Simulation summary

Calculations on tetragonal Ti$_2$Fe$_2$Co$_2$InGa (P-4m2) with r2SCAN yield a DOS at E$_F$ of 0.43 per eV per atom.
Calculations on tetragonal SrMg$_2$Ir$_2$B (P4/mmm) with r2SCAN yield a Bader partial charge averaged over Sr sites of 1.26 e, a Bader partial charge averaged over Mg sites of 1.30 e, a Bader partial charge averaged over Ir sites of -1.49 e and a Bader partial charge averaged over B sites of -0.11 e.
With r2SCAN, we obtain for orthorhombic Mg$_8$PdAu$_2$ (Immm) a free-carrier plasma frequency of 5.96 eV, a Fermi-surface rms average of v$_F$ of 8.75 ×10⁵ m/s, a ρλ of 12.8 ×10⁻¹⁶ Ω m², an ω$_p$,min of 5.42 eV, a max. plasma freq. of 6.61 eV and a ρλ product along the best axis of 11.2 ×10⁻¹⁶ Ω m².
With r2SCAN, we obtain for tetragonal NbNi$_9$Sb$_2$ (P4/mmm) a niobium 4d occupation number per atom of 4.3, a barycentre of the filled part of the Nb 4d band referenced to the Fermi energy of -3.73 eV, a nickel 3d occupation number per atom of 8.9, a barycentre of the filled part of the Ni 3d band referenced to the Fermi energy of -2.24 eV, an antimony 5s occupation number per atom of 1.6 and a barycentre of the filled part of the Sb 5s band referenced to the Fermi energy of -11.11 eV.